YRu2AlSi in I4mm / MACE-MPA-0 (machine-learned potential) / mean atomic volume 17.6 Å³ per atom
cubic GaN, at a pressure of 8 GPa / PET-OMat-S (machine-learned potential) / mean κ_lat (T = 300 K) 254.9 W m-1 K-1 / direction-averaged lattice contribution to the thermal conductivity at 300 K with every element isotopically pure 356.1 W m-1 K-1; vs experiment: GaN (P63mc): thermal conductivity = 2.2 W/(cm K) (n-type)
RhMoTa2 in P4/mmm, No. 123 / PET-OMat-S (machine-learned potential) (remark: without LO-TO splitting) / highest optical phonon frequency at Γ 241 cm-1
rutile GeO2, (110) in-plane biaxial strain of +2% / PBEsol on HSE06 bands + spin-orbit coupling / directionally averaged electron mobility at 300 K 458.8 cm2/V·s / μn (∥ strain plane, avg., 300 K) 481.9 cm2/V·s / electron mobility perpendicular to the strained plane at 300 K 412.4 cm2/V·s
YLa2Mg in P4mm, No. 99, (001) in-plane biaxial strain of -0.8% / SOGGA / mean atomic volume 30.3 Å³ per atom
IrCaRbH6 in F-43m, No. 216 / HSE06 / electron band mass 0.65 m_0
VMgCaI6 in P312, No. 149 / r2SCAN+D3(BJ)-ATM (remark: doubtful) / harmonic mean of the directional hole effective masses 2.836 m_0
CaCdTe2 in P4/mmm, No. 123 / PET-OMAD-S (machine-learned potential) / mean atomic volume 29.2 Å³ per atom
SnCdSe2 in P4/mmm, No. 123 / LDA (VWN) (remark: doubtful) / mean Fermi velocity ⟨vF⟩ 7.184 10⁵ m/s
ordered Mg0.8Zn0.2S0.8Se0.2 in R3m, No. 160 / r2SCAN+rVV10 / mean atomic volume 22.5 Å³ per atom
CaB2HfO6 in R-3c, -3.6% biaxial strain in the (0001) plane / PBEsol / computed Eg 4.95 eV
TlLiNa2I4 in Cmmm, No. 65 / r²SCAN / mean atomic volume 34.6 Å³ per atom
BiF3 in Cmcm, No. 63 / PBEsol+D3(BJ) / computed minimum direct band gap 4.869 eV
SrMgAg5 in I-4m2, +1.5% uniaxial strain along [001] / PBEsol / lowest optical-branch frequency at the BZ center (negative for an imaginary mode) 65.02 cm-1
TaAgO3 in C2/m, No. 12, (010) in-plane biaxial strain of -1.6% / HISS / computed Eg 4.06 eV
Ag3RuSc4 in P4/mmm, No. 123 / MS0 / mean atomic volume 19.0 Å³ per atom
CuRu2 in I4/mmm, No. 139 / HSE03+SOC / computed Eg 0.00 eV
ZnSrCl4 in I4_1/a, No. 88 / r²SCAN / formation energy from the elements -2.12 eV per atom
Zr3Lu in P-6m2, No. 187 / HSE06 / incompressibility 80 GPa
LaHfNbO6 in P-31c, -1% biaxial strain in the (0001) plane / r²SCAN / computed Eg 4.31 eV
Au2TiYGe2 in P3m1, No. 156 / PBEsol+SOC / total magnetic moment per atom 0.16 Bohr magnetons per atom
LiScBaSSe2 in Cmcm, No. 63, +2% biaxial (100) strain at constant perpendicular cell length / HISS / computed minimum direct band gap 2.836 eV / ΔE vs. the undeformed cell 7.285 meV/atom / average in-plane stress (σxx + σyy)/2 (tensile > 0) 2.385 GPa
Cu2ZnGeTe4 in I-4 / HSE06 / mean atomic volume 27.5 Å³ per atom
tulameenite (CuPt2Fe) / PBEsol / D(E) averaged from about 0.2 eV below to about 0.2 eV above EF 0.629 states/eV per atom / mean Fermi velocity ⟨vF⟩ 5.126 10⁵ m/s / spin polarisation near the Fermi level -19.08 % / largest local magnetic moment (spin contribution) 2.942 μ_B
Pb2RuBaO6 in R-3, No. 148 / r²SCAN / lowest optical-branch frequency at the BZ center (negative for an imaginary mode) 70.65 cm-1
AuF3 in R-3m, No. 166 / vdW-DF3-opt1 / maximum zone-centre vibrational frequency of the computational cell 541.4 cm-1
AgAuSrSnCl6 in R3 / r²SCAN / mass per unit volume 4.135 g/cm^3 / mean NN distance 2.624 Å / a-axis lattice constant 7.055 Å / mean Ag–neighbor distance (6 nearest neighbors) 2.773 Å / mean Au–neighbor distance (6 nearest neighbors) 3.175 Å
ordered Si0.4375Ge0.5625 in P3m1, No. 156, [0001] axis strained uniaxially by +1.6% / PBEsol / ΔE vs. the undeformed cell 2.987 meV/atom / uniaxial stress (tension positive) 2.769 GPa
InHf2C in R-3m, No. 166 / r2SCAN+rVV10 / mean atomic volume 17.4 Å³ per atom
AgLi3Cl4 in R3m, No. 160 / PBEsol / electron band mass 0.60 m_0
Ge7C in Amm2, No. 38, (001) in-plane biaxial strain of -1.6% / r²SCAN / lowest optical-branch frequency at the BZ center (negative for an imaginary mode) 58.86 cm-1
ScCs2O6Cl in Fm-3m, No. 225 / sX-LDA / mean atomic volume 12.3 Å³ per atom